- atomic O adsorbed on Ir(211) precovered with 1.6 acac per nm², 1.82 nm² cell, acac: acetylacetonate: rev-vdW-DF2 (remark: this method missed its lab check on clean surfaces; the layer has a lower arrangement that the search missed; the search may have missed a lower arrangement of the layer) reaction energy of formation from gaseous H$_2$O and gaseous H$_2$ -0.14 eV
- oxygen interstitial near the heterointerface of an amorphous HfO$_2$ film on amorphous InGaZn$_4$O$_7$, 2.4 Å into amorphous HfO$_2$ from interface 1, bonded to 3 Hf + 1 O at charge +2 and to 4 Hf at charge -2, E$_F$ at the VBM of amorphous InGaZn$_4$O$_7$, relative to O$_2$ molecules: DFT (r2SCAN) (remark: one site in one model; includes a wider rearrangement of the stack; the defect moves or rebonds away from this site; not converged with the cell's size; not checked against measurements) E$_{form}$(q = -1) 2.26 eV, E$_{form}$(q = -2) 2.81 eV
- an O vacancy near the interface of amorphous Al2O3 on ZnO(11-20), 3.5 Å into the amorphous Al2O3 from interface 2, at a site bonded to 3 Al, Fermi level at the VBM of ZnO, against O2 molecules: HISS (remark: one site in one model; not converged with the cell's size; not checked against measurements) E$_{form}$(q = +1) 3.01 eV
- CHCHCCCHCHCC adsorbate on Rh(100): RPBE//rev-vdW-DF2 (remark: the same calculation in rev-vdW-DF2 missed its lab check) reaction energy of formation from gaseous CH$_4$ and gaseous H$_2$ 10.33 eV
- C2H5 adsorbed on Mo(110) precovered with 10.7 CO per nm², 1.12 nm² cell: optB88-vdW//rev-vdW-DF2 (remark: the same calculation in rev-vdW-DF2 missed its lab check on clean surfaces) reaction energy of formation from gaseous CH$_4$ and gaseous H$_2$ 1.66 eV, change in E$_{ads}$ with respect to the pristine surface (positive = less strongly bound) 1.17 eV
- N-vacancy defect near the interface between Si$_3$N$_4$ and GaN(1$\bar{1}$00), 4.4 Å into the GaN from interface 2, at a site bonded to 4 Ga, Fermi level at the VBM of GaN, against N2 molecules: HISS (remark: one site in one model; not checked against measurements) E$_{form}$(q = +1) 1.11 eV, E$_{form}$(q = 0) 4.62 eV, E$_{form}$(q = -1) 8.21 eV
- CH$_2$NC/C54-TiSi$_2$(131) (Si/Ti-terminated, axis convention a < b < c): r²SCAN+rVV10//rev-vdW-DF2 (remark: the same calculation in rev-vdW-DF2 missed its lab check) ΔE$_f$ (vs. CH$_4$(g), NH$_3$(g), H$_2$(g)) 3.12 eV
- near-interfacial V_Si center in a Si$_2$N$_2$O-on-Si(001) stack, 4-fold Si-coordinated site in Si, 3.5 Å away from interface 1, E$_F$ = E$_V$(Si), μ from elemental Si: HISS (remark: one site in one model; a broken-symmetry spin state; not checked against measurements) E$_{form}$(q = +1) 4.27 eV, E$_{form}$(q = 0) 4.41 eV
- interstitial H near the interface of h-BN on monolayer WSe2, 0.5 Å into the monolayer WSe2 from interface 2, bonded to 1 N at charge +1, bonded to 1 B at charge -1, Fermi level at the VBM of monolayer WSe2, against H2 molecules: HISS (remark: one site in one model; not converged with the cell's size; not checked against measurements) E$_{form}$(q = -1) 3.27 eV
- an O vacancy near the interface of HfO2/SiO2 on Si(001), 0.8 Å into the amorphous SiO2 from interface 3, the second interface of SiO2 with HfO2, at a site bonded to 2 Hf + 1 Si, Fermi level at the VBM of Si, against O2 molecules: HISS (remark: one site in one model; not checked against measurements) E$_{form}$(q = +1) 6.14 eV
- H_i in a-InGaZnO$_4$, mean across 10 OH sites, each with 1 In and 2 Zn next to its O, Fermi level at the bottom of the conduction band, with respect to ½H$_2$: hybrid DFT (HSE06) (remark: a learned potential made the glass; not checked against measurements) E$_{form}$, charge state +1 -0.61 eV
- H adsorbed as a single atom on NiSi(111) with Ni/Si termination and 5.2 CH$_3$ units per nm² preadsorbed, surface cell area 1.16 nm²: r²SCAN+rVV10//rev-vdW-DF2 (remark: the same calculation in rev-vdW-DF2 missed its lab check on clean surfaces) formation energy w.r.t. H$_2$ gas -0.01 eV, change in E$_{ads}$ with respect to the pristine surface (positive = less strongly bound) 0.73 eV